Ga2NAs (space group R3m, no. 160), (11-20) surface plane, 5.4 Å slab
functional: PBE+D3(BJ)
WF: 4.38 eV

Sc2In4O9 (space group Cm)
functional: SevenNet-0 (machine-learned potential)
shear modulus (VRH average): 41.32 GPa
VRH Young's modulus: 113.9 GPa
highest Γ-point phonon frequency of the simulation cell: 594.3 1/cm
mixing enthalpy with respect to C2/m In2O3 and C2/m Sc2O3: 19.67 meV per atom
Hill-averaged Poisson ratio: 0.379
longitudinal sound velocity vl (polycrystalline): 5.841 km/s

ordered Hf0.75Ti0.25O2 (space group Immm, no. 71), (010) surface plane, 10.0 Å slab
functional: DFT (LDA)
average nearest-neighbor distance: 1.944 Å
distance between the top and bottom atomic planes of the slab: 9.324 Å
min. internuclear distance: 1.832 Å

H2CdO2 (space group P-3m1), sheet, 4 layers
functional: r²SCAN+D3(BJ)
separation of the outermost nuclei along the surface normal: 17.94 Å
average interlayer spacing: 4.597 Å

GeSiO4 (space group P21), (001) surface, 21.1 Å film
functional: HSE06@PBE
electron affinity (EA): 4.69 eV

hcp Fe (space group P63/mmc), (0001) surface, 9.6 Å film
functional: DFT (LDA)
remark: doubtful
γ_surf: 3.71 J m-2
experiment: Fe (phase not stated): mean surface energy = 2.08 J/m² (at the melting point)

Be2BiI (space group P3m1)
functional: HSE06+D3(BJ)
remark: doubtful: the cells may differ in a second way, such as a distortion that only some of them made, so their differences needn't come from the stated change
theoretical band gap: 0.37 eV

RhCu3Al8 (space group C2, no. 5), V_{Al} (q = 0) (site 4 of 4), 36-atom supercell, referenced to the pure elements
functional: PET-OMat-S (machine-learned potential)
formation energy E_f: 1.39 eV

Cd5S4Se (space group R3m), (11-20) surface, 4.2 Å film
functional: HSE06@PBE
theoretical band gap: 2.90 eV

Mg3ZnS4 (space group Pm-3m), Ag substituting for Zn, 1 in 4
functional: DFT (r2SCAN)
remark: doubtful: it includes the strain energy of another functional's geometry
substitution energy: 1.52 eV

HfZrSnSe6 (space group P3m1, no. 156), Sb_{Se} (site 1 of 6), 1/24 substitution
functional: DFT (r2SCAN)
remark: doubtful: the moment doesn't fit the electron count, so bands are partly filled on this k-mesh
total magnetization of the cell: 0.700 μB
largest atomic spin magnetic moment: 0.115 μB

In2AsSb (space group Pmn21), (100) surface, 4.5 Å film
functional: DFT-PBE
average nearest-neighbor distance: 2.688 Å
distance between the top and bottom atomic planes of the slab: 3.112 Å
min. internuclear distance: 2.630 Å